| crystal | symmetry | method | magnetic moment [μB per atom] |
|---|---|---|---|
| SrUN2 | R-3m, No. 166 | DFT (r2SCAN) | 0.00 |
| Na4FeO4 | P-1, No. 2 | r2SCAN+U | 0.00 |
| LaMoMnSi2 | I-4m2, No. 119 | DFT (r2SCAN) | 0.42 |
| FeTiIrO6 | P-31c, No. 163 | r2SCAN+U | 0.33 |
| RhIrO4 | I41md, No. 109 | DFT (r2SCAN) | 0.00 |
| MoMnFeAl | P4mm, No. 99 | DFT (r2SCAN) | 0.00 |
| MoCrGaC | P63mc, No. 186 | DFT (r2SCAN) | 0.00 |
| Th2Pt3CuAl4 | P-4m2, No. 115 | DFT (r2SCAN) | 0.03 |
| Cu3CdFe4O12 | Im-3, No. 204 | r2SCAN+U | 0.45 |
| lepidocrocite (FeO2H) | Cmcm, No. 63 | r2SCAN+U | 0.00 |
| TiCrB3 | Cmcm | DFT (r2SCAN) | 0.00 |
| CeSbOSe2 | P21/m | DFT (r2SCAN) | 0.18 |
| Sr2Ca2Bi2Cu3O10 | I4/mmm, No. 139 | DFT (r2SCAN) | 0.00 |
| Fe4CoAl | P4/mmm, No. 123 | DFT (r2SCAN) | 2.01 |
| Sr2CdPuO6 | P21/c, No. 14 | DFT (r2SCAN) | 0.00 |
| RbMnUS3 | Cmcm, No. 63 | r2SCAN+rVV10 | 0.33 |
| Ti3Au2In3 | P-62m, No. 189 | DFT (r2SCAN) | 0.09 |
| NaCaMnBr6 | P312 | r2SCAN+U+rVV10 | 0.44 |
| K2Cl3F6 | P-1, No. 2 | DFT (r2SCAN) | 0.00 |
| CoAlAm3S7 | P63, No. 173 | DFT (r2SCAN) | 1.58 |
| Ba2Cu | Pnma, No. 62 | r2SCAN+rVV10 | 0.00 |
| Ta6Cr7 | R-3m, No. 166 | DFT (r2SCAN) | 0.00 |
| ordered Sc3In0.25Al0.75 | P4/mmm, No. 123 | DFT (r2SCAN) | 0.45 |
| ZrFe2GeC | Cmcm | DFT (r2SCAN) | 0.00 |
| PdRu2O6 | P321, No. 150 | DFT (r2SCAN) | 0.00 |
| Ce4Pd10In21 | C2/m, No. 12 | DFT (r2SCAN) | 0.06 |
| NiAm6Si2S14 | P3, No. 143 | DFT (r2SCAN) | 1.48 |
| AlAm3O6 | Cmc21, No. 36 | DFT (r2SCAN) | 1.80 |
| CuSO4 | Pban, No. 50 | r2SCAN+U+rVV10 | 0.00 |
| Mg3Ni8In | R3m, No. 160 | DFT (r2SCAN) | 0.19 |
| BiMn7O12 | C2/m | r2SCAN+U | 1.40 |
| CrPSe2S2 | C2/m, No. 12 | r2SCAN+rVV10 | 0.00 |